Calculated properties

At the EAM (force field) level, the (10-10) surface of PtAu (R-3m) (5.8 Å film) shows a surface energy of 0.85 J/m².
At the PET-OMat-S (machine-learned potential) level, the (11-20) surface of Ti3HfCN3 (R3m) (7.7 Å film) shows a surface energy of 2.70 J/m².
According to DFT-LDA, Ca₂N (112̄0) (R3̄m, no. 166) (3.6 Å film) (remark: doubtful: it includes the strain energy of another functional's geometry) has a surface energy of 0.72 J/m².
At the GGA-PBEsol level, TiNbO₄ (100) (Cmmm, no. 65) (13.2 Å film) shows a surface energy of 0.74 J/m².
According to r2SCAN meta-GGA, the (010) surface of Be2CdZnTe3Se (Cm) (6.2 Å film) (remark: doubtful: it includes the strain energy of another functional's geometry) has a surface energy of 0.36 J/m².
According to GGA-PBE, the (0001) surface of TaGeSi (P3212) (6.7 Å film) has a surface energy of 2.01 J/m².
At the GGA-PBE level, Nb₂WCrN₂ (110) (P4mm, no. 99) (4.3 Å film) (remark: doubtful) shows a surface energy of 2.12 J/m².
At the r2SCAN meta-GGA level, TiNbB₂ (010) (Amm2, no. 38) (4.9 Å film) shows a surface energy of 3.75 J/m².
According to GGA-PBE, CrMnTe₂ (110) (P4/mmm, no. 123) (5.7 Å film) has a surface energy of 0.23 J/m².
At the GGA-PBEsol level, HfSnO₄ (010) (Cmmm, no. 65) (13.6 Å film) shows a surface energy of 1.24 J/m².
At the GGA-PBE level, the (11-20) surface of TaNbCP (P-6m2) (6.1 Å film) (remark: doubtful: the cells may differ in a second way, such as a distortion that only some of them made, so their differences needn't come from the stated change) shows a surface energy of 0.33 J/m².
According to r2SCAN meta-GGA, SeS (001) (P4/mmm, no. 123) (11.0 Å film) (remark: doubtful: it includes the strain energy of another functional's geometry) has a surface energy of 0.09 J/m².